Computed values

At the the study of doping limits (r2SCAN, against HSE06's band edges) level, cubic pyrochlore cadmium niobate shows a n-type doping limit below the conduction-band bottom of 0.17 eV.
According to the study of doping limits (r2SCAN, against HSE06's band edges), RbZn4P3 (P4/mmm) has a n-type doping limit below the conduction-band bottom of -0.12 eV and a p-type doping limit above the valence-band top of -0.40 eV.
At the the study of doping limits (r2SCAN+rVV10, against HSE06's band edges) level, Mg2HgZnS4 (I-42m) shows a n-type doping limit below the conduction-band bottom of 0.15 eV and a p-type doping limit above the valence-band top of 0.36 eV.
According to the study of doping limits (r2SCAN, against HSE06's band edges), Mg₂Te₃Zn (No. 36) has a n-type doping limit below the conduction-band bottom of 0.47 eV.
At the the study of doping limits (r2SCAN+rVV10, against HSE06's band edges) level, AgMg2GaTe4 (I-42m) shows a n-type doping limit below the conduction-band bottom of 0.76 eV and a p-type doping limit above the valence-band top of 0.52 eV.
At the the study of doping limits (r2SCAN+rVV10, against HSE06's band edges) level, CuAu-ordered GaAs₀.₅P₀.₅ (No. 115) shows a n-type doping limit below the conduction-band bottom of -0.06 eV, a p-type doping limit above the valence-band top of -0.80 eV and a lower doping limit of -0.80 eV.
At the the study of doping limits (r2SCAN, against HSE06's band edges) level, Li₇O₆Ta (No. 146) shows a n-type doping limit below the conduction-band bottom of 1.36 eV and a p-type doping limit above the valence-band top of 2.26 eV.
According to the study of doping limits (r2SCAN+rVV10, against HSE06's band edges), CaSb₄Te₇ (No. 164) has a n-type doping limit below the conduction-band bottom of 0.56 eV and a p-type doping limit above the valence-band top of 0.21 eV.
At the the study of doping limits (r2SCAN+rVV10, against HSE06's band edges) level, Ge8Te7S (P-1) shows a n-type doping limit below the conduction-band bottom of 0.20 eV and a p-type doping limit above the valence-band top of -0.48 eV.
According to the study of doping limits (r2SCAN, against HSE06's band edges), BaCsPS₄ (No. 62) has a n-type doping limit below the conduction-band bottom of 0.98 eV and a p-type doping limit above the valence-band top of 0.11 eV.
At the the study of doping limits (r2SCAN, against HSE06's band edges) level, barium zinc oxide (BaZnO₂) (No. 152) shows a n-type doping limit below the conduction-band bottom of 0.43 eV and a p-type doping limit above the valence-band top of 0.45 eV.
At the the study of doping limits (r2SCAN+rVV10, against HSE06's band edges) level, Bi₂CuKS₄ (No. 36) shows a n-type doping limit below the conduction-band bottom of 0.41 eV and a p-type doping limit above the valence-band top of 0.51 eV.
According to the study of doping limits (r2SCAN, against HSE06's band edges), hafnium(IV) silicate (HfSiO₄) (No. 141) has a n-type doping limit below the conduction-band bottom of 0.98 eV and a p-type doping limit above the valence-band top of 0.90 eV.
At the the study of doping limits (r2SCAN, against HSE06's band edges) level, Ag₂SeSiTe₂ (No. 36) shows a n-type doping limit below the conduction-band bottom of 0.58 eV and a p-type doping limit above the valence-band top of -0.10 eV.
According to the study of doping limits (r2SCAN, against HSE06's band edges), GeMgN₄Sr₃ (No. 52) has a n-type doping limit below the conduction-band bottom of 0.33 eV and a p-type doping limit above the valence-band top of 0.84 eV.
At the the study of doping limits (r2SCAN, against HSE06's band edges) level, sodium tellurate(VI) (Na₂TeO₄) (No. 60) shows a n-type doping limit below the conduction-band bottom of 0.45 eV.
According to the study of doping limits (r2SCAN, against HSE06's band edges), LiO₄PrTi (No. 129) has a n-type doping limit below the conduction-band bottom of -0.85 eV and a p-type doping limit above the valence-band top of 1.05 eV.
According to the study of doping limits (r2SCAN, against HSE06's band edges), Ag₂BInS₄ (No. 82) has a n-type doping limit below the conduction-band bottom of 0.845 eV and a p-type doping limit above the valence-band top of 0.08 eV.
According to the study of doping limits (r2SCAN, against HSE06's band edges), LuO₃Pr perovskite has a n-type doping limit below the conduction-band bottom of 0.93 eV.
According to the study of doping limits (r2SCAN+rVV10, against HSE06's band edges), ordered Cd₀.₂₅Zn₀.₇₅S (No. 215) has a n-type doping limit below the conduction-band bottom of 0.02 eV and a p-type doping limit above the valence-band top of -0.21 eV.
At the the study of doping limits (r2SCAN, against HSE06's band edges) level, ZnGa2SiAs4 (I-42m) shows a n-type doping limit below the conduction-band bottom of 0.714 eV and a p-type doping limit above the valence-band top of 0.00 eV.
At the the study of doping limits (r2SCAN, against HSE06's band edges) level, Li3SbS4 (Pmn21) shows a n-type doping limit below the conduction-band bottom of 0.35 eV and a p-type doping limit above the valence-band top of 1.05 eV.
At the the study of doping limits (r2SCAN, against HSE06's band edges) level, CdMg₂Se₂Te (No. 36) shows a n-type doping limit below the conduction-band bottom of -0.173 eV and a p-type doping limit above the valence-band top of 0.08 eV.
According to the study of doping limits (r2SCAN, against HSE06's band edges), ilmenite magnesium metastannate has a n-type doping limit below the conduction-band bottom of 0.115 eV and a p-type doping limit above the valence-band top of 2.02 eV.